HSE06 (CP2K, on a learned potential's structure) predicts that the interfacial O hop in Si(001)/SiO2 (model B, path Si²⁺-NH-Si⁴⁺, NH on the O site, across 20, θ(Si-O-Si) = 149°, strain ε = +6.0%) has a formation energy relative to the atom in crystalline Si of 2.68 eV and a migration barrier of 1.47 eV.
HSE06 (VASP, on a learned potential's structure, mesh: 2) gives the aluminum diffusion step via the 139° Si³⁺–O–Si³⁺ linkage (site 21) in Si(110)/SiO2 interface model E a formation energy relative to the atom in crystalline Si of 3.24 eV and an energy change in the hop of 1.55 eV.
DFT-r2SCAN gives a Σ13(320) grain boundary in Mo with S in hole 1 and its roomy atom taken out and S for its tight atom a segregation energy per defect of -2.54 eV, a boundary energy of -0.0848 J/m², an excess volume of 1.08 Å and a specific resistance of 1.297 fΩ m².
DFT-r2SCAN gives Si0.5Ge0.5 contacted by amorphous Ti0.50(Si,Ge)0.50 (wide sample 1) with the Si atom at site 1 of plane 3 (first neighbours: 2 Ge, 2 Si) replaced by In a volume added by the dopant of 7.21 Å³, an energy left once the dopant is taken out of -0.00025 eV and a volume change left once the dopant is taken out, in size of 0.13 Å³.
r2SCAN (our DFT code, on VASP's structure) predicts that the Sb_Si defect coordinated to 1 Ti and 4 Si at site 4 in plane 2 of Si/a-Ti0.50Si0.50 junction sample 15 has a segregation energy from the bulk of -0.669 eV and a shift of the electron barrier of -0.229 eV.
HSE06 + spin-orbit coupling predicts that the As-on-Ge defect in atomic layer 1 (site 2, next to 2 Ge and 2 Si atoms) of the Si0.5Ge0.5/amorphous Ti0.50(Si,Ge)0.50 junction, sample 7 has a segregation energy from the bulk of -0.705 eV and a shift of the electron barrier of -0.486 eV.
r2SCAN (VASP, relaxed) predicts that the B_Si defect coordinated to 1 Ti and 4 Si at site 1 in plane 2 of Si/a-Ti0.50Si0.50 junction sample 11 has a segregation energy from the bulk of -0.411 eV, a shift of the electron barrier of 0.0595 eV and a volume added by the dopant of -15.5 Å³.
PET-OMATPES (a learned potential) predicts that a Σ5(310) grain boundary in Co, second form, with S in hole 2 and B in hole 3 has a segregation energy per defect of -1.92 eV, a boundary energy of -1.38 J/m² and an excess volume of 1.10 Å.
r2SCAN (VASP, on a learned potential's structure, coarse mesh) predicts that a Σ11(113) grain boundary in Cu with O in hole 1 and C for its roomy atom has a segregation energy per defect of -0.944 eV and a boundary energy of -2.50 J/m².
BEEF-vdW (VASP, free layers: 2, k points: 12, layers: 5) gives atomic oxygen on the Cu(111) surface a O adsorption energy at 1/4 ML of -1.55 eV, a O adsorption energy from 1/4 to 1/2 ML of -0.127 eV, a O adsorption energy from 1/2 to 1 ML of 1.26 eV, a change in work function at 1/4 ML of 1.1 eV and a upright O vibration at 1/4 ML of 441 cm⁻¹.
HSE06 + spin-orbit coupling predicts that the S_Si defect coordinated to 2 Ti and 3 Si at site 1 in plane 1 of Si/a-Ti0.33Si0.67 junction sample 1 has a segregation energy from the bulk of -1.60 eV and a shift of the electron barrier of -0.262 eV.
OrbMol (a learned potential, on PBE0 structures) gives the GaH + H3Si–NH2 insertion reaction a binding energy of the complex of 15.25 kJ/mol, an insertion barrier of 78.07 kJ/mol and a reaction energy of -66.89 kJ/mol.
r2SCAN (VASP, relaxed) gives B_Si at the a-Ni0.50Si0.50/Si contact (plane 2, site 1, 4 Si neighbours, sample 1) a segregation energy from the bulk of -0.459 eV, a shift of the electron barrier of 0.213 eV and a volume added by the dopant of -9.27 Å³.
PET-MAD (a learned potential) gives the Ru (21-30) GB containing a vacancy at its loose site a segregation energy per defect of -0.114 eV, a boundary energy of 2.63 J/m² and an excess volume of 0.692 Å.
DFT-r2SCAN gives the Cu Σ9(221) GB with S substituted at the compressed site a segregation energy per defect of -0.546 eV, a boundary energy of 0.411 J/m², an excess volume of 1.05 Å and a specific resistance of 0.6958 fΩ m².
a tunnelling model on r2SCAN (VASP, relaxed) predicts that In for Si in plane 1 (site 1, with 1 Ti and 4 Si as neighbours) at a contact of amorphous Ti0.50Si0.50 on Si, sample 10 has a log10 of the contact resistivity in Ω cm² of -8.64.
r2SCAN (VASP, unrelaxed) predicts that the amorphous Ti0.50(Si,Ge)0.50 contact to Si0.5Ge0.5 with Ge replaced by B at film site 3 (neighbouring atoms 4 Ti and 3 Si, wide sample 3) has a segregation energy from the bulk of -0.945 eV and a shift of the electron barrier of 0.0319 eV.
HSE06 (VASP, on relaxed structures) gives the Si⁰–Si²⁺–O pathway for silicon migration in model D of the Si(110)–SiO2 interface (case 25: r_Si–Si = 2.35 Å, θ_Si–O–Si = 134°) a formation energy relative to the atom in crystalline Si of 2.60 eV and a migration barrier of 1.23 eV.
LDA (SIESTA, on a learned potential's structure, single-ζ) predicts that Ir Σ3(111) GB + O (interstitial, site 2) has a specific resistance of 0.6189 fΩ m².
kinetic Monte Carlo on PET-MAD (a learned potential) gives atomic oxygen on the Pt(111) surface following a 100 L O2 exposure at 300 K an oxygen coverage of 0.65 ML.
HSE06 (VASP, on a learned potential's structure) gives the B diffusion jump across site 1 along the 123° Si3+–O–Si4+ linkage in Si(001)/SiO2 interface model B with a net charge of +1 a formation energy relative to the atom in crystalline Si and a host with the same charge of 1.62 eV and an energy change in the hop of -0.904 eV.
DFT-r2SCAN predicts that a Σ5(310) grain boundary in W with B at interstitial site 1 (2-fold supercell) has a segregation energy per defect of -4.62 eV, a boundary energy of 0.0621 J/m², an excess volume of 0.402 Å and a specific resistance of 1.378 fΩ m².
r2SCAN (VASP, relaxed) predicts that Ga for Si in plane 4 (site 4, with 4 Si as neighbours) at a contact of amorphous Ti0.50Si0.50 on Si, sample 7 has a segregation energy from the bulk of -0.517 eV, a shift of the electron barrier of 0.637 eV and a volume added by the dopant of 1.24 Å³.
PET-MAD (a learned potential) gives Mg hopping along Si⁴⁺-O-Si⁴⁺ in amorphous SiO2, model A (across 19: Si-O-Si 132°) with charge +2 a formation energy relative to the atom in crystalline Si and a host with the same charge of -0.0396 eV and an energy change in the hop of 0.453 eV.
DFT-r2SCAN gives a Σ7(123) Mo GB whose interstitial site 1 is occupied by C a segregation energy per defect of -1.75 eV, a boundary energy of 0.515 J/m², an excess volume of 0.339 Å and a specific resistance of 0.8913 fΩ m².
r2SCAN (VASP, relaxed) gives As_Si at the a-Ti0.33Si0.67/Si contact (plane 2, site 3, 4 Si neighbours, sample 1) a segregation energy from the bulk of -0.71 eV, a shift of the electron barrier of -0.237 eV and a volume added by the dopant of 3.98 Å³.
PET-MAD (a learned potential, unrelaxed) predicts that S substituting for Si at site 18 (7 Ti and 2 Ge neighbors) in the film of an amorphous Ti0.50(Si,Ge)0.50 contact to Si0.5Ge0.5 (wide sample 4) has a segregation energy from the bulk of -1.65 eV.
r2SCAN (VASP, relaxed, spin orbit: False) predicts that In_Si at the a-Mo0.33Si0.67/Si contact (plane 4, site 1, 4 Si neighbours, sample 4) has a segregation energy from the bulk of -0.244 eV, a shift of the electron barrier of 0.367 eV and a volume added by the dopant of 4.26 Å³.
PET-MAD (a learned potential, grain ang: 18, relaxed ang: 13) predicts that a (10-12) grain boundary in Ru with C in hole 2 and S for its tight atom has a segregation energy per defect of -0.663 eV and an excess volume of 0.961 Å.
r2SCAN (our DFT code, on a learned potential's structure, coarse mesh) predicts that a Σ13(510) grain boundary in Cu (second structure) with substitutional C at the tight site has a segregation energy per defect of -1.05 eV and a boundary energy of 0.581 J/m².